Computed values

Calculations on a sheet of TiSn2Se6 (+4% biaxial strain in its plane) with DFT (r2SCAN) yield an ionisation energy of 6.3 eV.
With DFT (r2SCAN), we obtain for an isolated sheet of ordered CuBr<sub>0.5</sub>I<sub>0.5</sub> (remark: doubtful) an ionisation energy of 5.2 eV.
Calculations on an isolated sheet of InTe (on the lattice of InSe) with HSE06@PBE yield an ionisation energy of 5.2 eV.
With LDA+SOC, we obtain for an isolated sheet of ordered InSe<sub>0.5</sub>S<sub>0.5</sub> (remark: doubtful) an ionisation energy of 6.2 eV.
With DFT (LDA), we obtain for an isolated sheet of ordered GeS<sub>1.5</sub>Se<sub>0.5</sub> (on the lattice of Sn2S3Se) an ionisation energy of 6.8 eV.
With DFT-PBEsol, we obtain for a sheet of In3GaTe4 (+1.5% uniaxial strain along a shortest lattice vector, other dimensions held) an ionisation energy of 5.4 eV.
With hybrid DFT (HSE06), we obtain for an isolated sheet of Ge<sub>2</sub>Bi<sub>2</sub>Se<sub>5</sub> an ionisation energy of 5.9 eV.
With DFT (r2SCAN), we obtain for an isolated sheet of BiOF an ionisation energy of 7.2 eV.
With hybrid DFT (HSE06), we obtain for an isolated sheet of NbSe<sub>2</sub>Cl<sub>2</sub> (+2% uniaxial strain in its plane, at right angles to a shortest lattice vector) an ionisation energy of 5.9 eV.
Calculations on an isolated sheet of TiS<sub>2</sub> (on the lattice of HfS2) with hybrid DFT (HSE06) yield an ionisation energy of 6.8 eV.
With DFT (r2SCAN), we obtain for an isolated sheet of ZrNI an ionisation energy of 6.2 eV.
Calculations on an isolated sheet of AlSe (-1% biaxial strain in its plane) with rev-vdW-DF2 yield an ionisation energy of 6.2 eV.
With DFT-PBEsol, we obtain for a sheet of ScAlCl6 (+3% biaxial strain in its plane) an ionisation energy of 8.1 eV.
With BLYP, we obtain for a sheet of AlOCl an ionisation energy of 7.6 eV.
With DFT (r2SCAN), we obtain for a nanosheet of Sb₄SSeTe₄ (-2% uniaxial strain along a shortest lattice vector) (remark: doubtful) an ionisation energy of 5.0 eV.
Calculations on a sheet of Hg6TeS3Se2 (+2.4% biaxial strain in its plane) with SCAN (remark: doubtful) yield an ionisation energy of 5.6 eV.
With HISS, we obtain for an isolated sheet of USbAsO<sub>6</sub> (remark: doubtful) an ionisation energy of 7.3 eV.
With DFT (LDA), we obtain for an isolated sheet of GeO an ionisation energy of 5.6 eV.
Calculations on a sheet of Ge3TeSeS4 with DFT (r2SCAN) (remark: doubtful) yield an ionisation energy of 5.9 eV.
Calculations on an isolated sheet of Pt<sub>3</sub>S<sub>2</sub>Te<sub>2</sub>Se<sub>2</sub> with optB86b-vdW yield an ionisation energy of 5.3 eV.
With HSE06@PBE, we obtain for an isolated sheet of ordered Sb<sub>2</sub>S<sub>1.5</sub>Se<sub>1.5</sub> (remark: doubtful) an ionisation energy of 5.8 eV.
With HSE06@PBE, we obtain for an isolated sheet of WSSe (remark: doubtful) an ionisation energy of 6.0 eV.
Calculations on an isolated sheet of ZrSe<sub>3</sub> (+4.8% biaxial strain in its plane) with SCAN yield an ionisation energy of 5.8 eV.
Calculations on a sheet of GeBiSbSe4 with DFT (r2SCAN) yield an ionisation energy of 5.6 eV.
With DFT (LDA), we obtain for an isolated sheet of CdGe<sub>5</sub>O<sub>6</sub> (remark: doubtful) an ionisation energy of 5.0 eV.
With PBE0@PBE, we obtain for a sheet of Sn2SSe an ionisation energy of 4.7 eV.
With DFT (r2SCAN), we obtain for an isolated sheet of Sb<sub>2</sub>SeS<sub>2</sub> an ionisation energy of 5.4 eV.
With HSEsol, we obtain for a sheet of W2S3Te (remark: doubtful) an ionisation energy of 6.2 eV.
With N12-SX, we obtain for an isolated sheet of GaB<sub>3</sub>N<sub>2</sub>P<sub>2</sub> (remark: doubtful) an ionisation energy of 5.7 eV.
Calculations on an isolated sheet of ordered PbS<sub>0.5</sub>Se<sub>0.5</sub> (-0.8% biaxial strain in its plane) with DFT (LDA) (remark: doubtful) yield an ionisation energy of 4.4 eV.
With DFT (r2SCAN), we obtain for an isolated sheet of SnS<sub>2</sub> (-1.2% biaxial strain in its plane) an ionisation energy of 7.0 eV.
Calculations on an isolated sheet of CdBr<sub>2</sub> with DFT (r2SCAN) yield an ionisation energy of 7.6 eV.